Computed values

Task: estimate the r2SCAN+rVV10 result for SrCaTeSe (R3m).
Answer: shear modulus G 28 GPa and Young's modulus E 70 GPa

Q: What does GGA-PBEsol give for Pt6Ga5Sn (#189)?
A: The shear modulus G is 39 GPa and the Young's modulus E is 109 GPa.

Q: What does r²SCAN give for ordered Mg0.25Zn0.75O (#63)?
A: The shear modulus G is 35 GPa and the Young's modulus E is 97 GPa.

Q: What does r²SCAN give for La3Al4 (Cmcm)?
A: The shear modulus G is 28 GPa and the Young's modulus E is 70 GPa.